Simulation summary

At the scalar-relativistic Hartree-Fock level, an isolated pair of neutral C and Bi atoms (lowest electronic state found, relative to the separate atoms) (remark: not checked against measurements) shows an interaction energy (0.5 Å apart) of 834.7 eV, an interaction energy (0.6 Å apart) of 475.4 eV and an interaction energy (0.7 Å apart) of 281.5 eV.
According to scalar-relativistic MP2, a pair of neutral Tc and Pb atoms in vacuum (pair energy minus the sum of the isolated-atom energies, lowest state found) (remark: not checked against measurements; lacks spin-orbit coupling, which matters here) has an interaction energy (2.2 Å apart) of -0.071 eV and an interaction energy (2.4 Å apart) of -1.200 eV.
According to scalar-relativistic PBE0, a pair of neutral In and W atoms in vacuum (pair energy minus the sum of the isolated-atom energies, lowest state found) (remark: not checked against measurements; lacks spin-orbit coupling, which matters here) has an interaction energy (1.1 Å apart) of 176.1 eV, an interaction energy (1.2 Å apart) of 116.1 eV, an interaction energy (1.3 Å apart) of 77.29 eV, an interaction energy (1.4 Å apart) of 51.26 eV, an interaction energy (1.5 Å apart) of 33.99 eV and an interaction energy (1.6 Å apart) of 22.52 eV.
According to scalar-relativistic MP2, a pair of neutral Na and Ba atoms in vacuum (pair energy minus the sum of the isolated-atom energies, lowest state found) (remark: not checked against measurements) has an interaction energy (1.1 Å apart) of 76.44 eV, an interaction energy (1.2 Å apart) of 54.86 eV, an interaction energy (1.3 Å apart) of 40.19 eV, an interaction energy (1.4 Å apart) of 29.71 eV, an interaction energy (1.5 Å apart) of 22.02 eV and an interaction energy (1.6 Å apart) of 16.28 eV.
According to scalar-relativistic r2SCAN, an isolated pair of neutral Na and In atoms (lowest electronic state found, relative to the separate atoms) (remark: not checked against measurements) has an interaction energy (1.8 Å apart) of 4.283 eV, an interaction energy (2 Å apart) of 2.106 eV, an interaction energy (2.2 Å apart) of 0.786 eV, an interaction energy (2.4 Å apart) of 0.040 eV and an interaction energy (2.6 Å apart) of -0.364 eV.
According to scalar-relativistic LDA, a pair of neutral P and In atoms in vacuum (pair energy minus the sum of the isolated-atom energies, lowest state found) (remark: not checked against measurements) has an interaction energy (0.6 Å apart) of 787.8 eV, an interaction energy (0.7 Å apart) of 481.3 eV, an interaction energy (0.8 Å apart) of 288.7 eV, an interaction energy (0.9 Å apart) of 174.8 eV, an interaction energy (1 Å apart) of 108.6 eV and an interaction energy (1.1 Å apart) of 69.14 eV.
According to scalar-relativistic PBE0, a pair of neutral Kr and Sn atoms in vacuum (pair energy minus the sum of the isolated-atom energies, lowest state found) (remark: not checked against measurements) has an interaction energy (1.3 Å apart) of 67.58 eV, an interaction energy (1.4 Å apart) of 46.93 eV, an interaction energy (1.5 Å apart) of 32.66 eV, an interaction energy (1.6 Å apart) of 22.72 eV, an interaction energy (1.8 Å apart) of 10.98 eV and an interaction energy (2 Å apart) of 5.261 eV.
According to scalar-relativistic PBE0, a pair of neutral Ca and Cd atoms in vacuum (pair energy minus the sum of the isolated-atom energies, lowest state found) (remark: not checked against measurements) has an interaction energy (3.25 Å apart) of -0.016 eV.